DFT-PBE run on tin silicide (SnSi5) [P3m1], (11-20) surface plane, slab thickness 6.0 Å, H-passivated finished: z_max − z_min of the non-H nuclei in the slab = 4.305 angstrom, shortest distance between non-H atoms = 2.354 angstrom
DFT-PBEsol run on germanium (Ge), (111) surface plane, slab thickness 19.7 Å, H-passivated finished: z_max − z_min of the non-H nuclei in the slab = 17.13 angstrom, shortest distance between non-H atoms = 2.450 angstrom
DFT-PBEsol run on Si3Ge2Sn [P3m1], (11-20) surface, 6.0 Å film, hydrogen-capped finished: z_max − z_min of the non-H nuclei in the slab = 4.251 angstrom, shortest distance between non-H atoms = 2.356 angstrom
DFT-PBEsol run on GeSi3 [P2/m], (001) surface plane, slab thickness 20.1 Å, H-passivated finished: z_max − z_min of the non-H nuclei in the slab = 17.79 angstrom, shortest distance between non-H atoms = 2.333 angstrom
DFT-PBE run on silicon (Si), (110) surface plane, slab thickness 5.8 Å, H-passivated finished: z_max − z_min of the non-H nuclei in the slab = 3.828 angstrom, shortest distance between non-H atoms = 2.357 angstrom
DFT-PBEsol run on tin germanide (SnGe) [P63mc], (11-20) surface plane, slab thickness 8.6 Å, H-passivated finished: z_max − z_min of the non-H nuclei in the slab = 6.387 angstrom, shortest distance between non-H atoms = 2.621 angstrom
DFT-PBE run on GeSi [Pmm2], (010) surface plane, slab thickness 5.9 Å, H-passivated finished: z_max − z_min of the non-H nuclei in the slab = 3.944 angstrom, shortest distance between non-H atoms = 2.356 angstrom
DFT-PBEsol run on GeSiSn [Imm2], (100) surface plane, slab thickness 6.2 Å, H-passivated finished: z_max − z_min of the non-H nuclei in the slab = 4.226 angstrom, shortest distance between non-H atoms = 2.340 angstrom
DFT-PBE run on tin silicide (SnSi3) [Pmma], (100) surface plane, slab thickness 6.0 Å, H-passivated finished: z_max − z_min of the non-H nuclei in the slab = 4.324 angstrom, shortest distance between non-H atoms = 2.357 angstrom
DFT-PBEsol run on Ge2Si3 [C2/m], (001) surface plane, slab thickness 5.3 Å, H-passivated finished: z_max − z_min of the non-H nuclei in the slab = 4.443 angstrom, shortest distance between non-H atoms = 2.331 angstrom
DFT-PBE run on GeSi4Sn [Imm2], (010) surface plane, slab thickness 6.1 Å, H-passivated finished: z_max − z_min of the non-H nuclei in the slab = 4.115 angstrom, shortest distance between non-H atoms = 2.355 angstrom
DFT-PBEsol run on Ge5Sn [P3m1], (11-20) surface plane, slab thickness 8.2 Å, H-passivated finished: z_max − z_min of the non-H nuclei in the slab = 6.445 angstrom, shortest distance between non-H atoms = 2.440 angstrom
DFT-PBEsol run on Ge2SiSn [P3m1], (11-20) surface plane, slab thickness 6.2 Å, H-passivated finished: z_max − z_min of the non-H nuclei in the slab = 4.275 angstrom, shortest distance between non-H atoms = 2.399 angstrom
DFT-PBEsol run on gray tin (tin), (111) surface plane, slab thickness 3.8 Å, H-passivated finished: z_max − z_min of the non-H nuclei in the slab = 0.833 angstrom, shortest distance between non-H atoms = 2.796 angstrom
DFT-PBEsol run on 2H-SiC [P63mc], (10-10) surface, 5.3 Å film, hydrogen-capped finished: z_max − z_min of the non-H nuclei in the slab = 3.505 angstrom, shortest distance between non-H atoms = 1.873 angstrom
DFT (r2SCAN) run on zincblende tin carbide, (110) surface plane, slab thickness 8.9 Å, H-passivated finished: z_max − z_min of the non-H nuclei in the slab = 7.128 angstrom, shortest distance between non-H atoms = 2.164 angstrom
DFT-PBEsol run on tin silicide (SnSi) [Pmma], (100) surface plane, slab thickness 4.2 Å, H-passivated finished: z_max − z_min of the non-H nuclei in the slab = 2.302 angstrom, shortest distance between non-H atoms = 2.346 angstrom
DFT-PBE run on Ge5Si [I-4m2], (100) surface, 4.0 Å film, hydrogen-capped finished: z_max − z_min of the non-H nuclei in the slab = 1.999 angstrom, shortest distance between non-H atoms = 2.402 angstrom
DFT-PBE run on Si3GeSn2 [Cm], (010) surface, 4.1 Å film, hydrogen-capped finished: z_max − z_min of the non-H nuclei in the slab = 2.161 angstrom, shortest distance between non-H atoms = 2.354 angstrom
DFT-PBEsol run on Ge3Sn [P-3m1], (10-10) surface, 7.2 Å film, hydrogen-capped finished: z_max − z_min of the non-H nuclei in the slab = 6.034 angstrom, shortest distance between non-H atoms = 2.446 angstrom
DFT-PBE run on Ge2Si [I-4m2], (100) surface, 4.0 Å film, hydrogen-capped finished: z_max − z_min of the non-H nuclei in the slab = 1.967 angstrom, shortest distance between non-H atoms = 2.401 angstrom
DFT-PBE run on Si2GeSn [R3m], (11-20) surface, 8.2 Å film, hydrogen-capped finished: z_max − z_min of the non-H nuclei in the slab = 6.495 angstrom, shortest distance between non-H atoms = 2.382 angstrom
DFT-PBEsol run on Ge3Si [R-3m], (10-11) surface plane, slab thickness 3.4 Å, H-passivated finished: z_max − z_min of the non-H nuclei in the slab = 2.722 angstrom, shortest distance between non-H atoms = 2.363 angstrom
DFT-PBE run on tin germanide (SnGe2) [P-3m1], (11-20) surface plane, slab thickness 6.4 Å, H-passivated finished: z_max − z_min of the non-H nuclei in the slab = 4.347 angstrom, shortest distance between non-H atoms = 2.476 angstrom